Within r2SCAN+U+rVV10, NiSbO(PO4) in P-1 (remark: the magnetic order is undecided) is found to have a net magnetic moment of 0.25 μB/atom.

Within r2SCAN, FeMn₂Se₃ in P4/nmm is found to have a largest atomic moment of 4.32 μB, a magnetisation of 0.00 T, a size of the spin polarisation at Fermi level of 0.00 % and a lead of parallel spins over the best other order of -116 meV per magnetic atom.

Within r2SCAN, Ga₂Hf₂N in P3 is found to have a volume of 15.1 Å³/atom.

Co₂Ni₂LaCa₃N₄ in P4̄ was studied in r2SCAN, where its volume equals 15.2 Å³/atom.